Hg2InNbO6 in R-3; r2SCAN meta-GGA; modulus of rigidity 68 GPa; modulus of elasticity 182 GPa
PtSi15O32 in C2/m; r2SCAN0; total magnetic moment per atom 0.00 Bohr magnetons per atom
zinc-blende CdS in F-43m; HSE06 hybrid DFT; calculated bandgap energy 2.10 eV; vs observed: band gap 2.4 eV (zincblende, 300 K, direct)
B5CuHf3Hg in P-3m1; r2SCAN meta-GGA; mass per unit volume 11.71 g/cm³; cohesive energy 6.21 eV atom⁻¹; density of states at the Fermi level 0.156 per eV per atom
Ga3VZn3 in R-3m; r2SCAN meta-GGA; total magnetic moment per atom 0.00 Bohr magnetons per atom
O5STi in P4/n; r2SCAN+U; modulus of rigidity 56 GPa; modulus of elasticity 130 GPa
Mg2HgTe3 in Cmc21; r2SCAN+rVV10; modulus of rigidity 13 GPa; modulus of elasticity 34 GPa
AlFeGaSe4 in I-4; r2SCAN meta-GGA; ΔHf -0.71 eV atom⁻¹
KAl5O2N4 in I-4m2, (001) surface; band alignment in G0W0 (on r2SCAN's bands); ionisation potential of the most stable crystal face from one-shot GW 2.46 eV; EA (G0W0) -3.64 eV
O12Pt3Ta2Ti2 in Pn-3; TASK; calculated direct–fundamental bandgap difference (TASK) 0.00 eV
Ca4PdO5 in I4/m, no spin; r2SCAN+rVV10; volume 13.1 A^3/atom
AlCrO8Ta2 in Cmm2; PBE0; ΔHf -2.88 eV atom⁻¹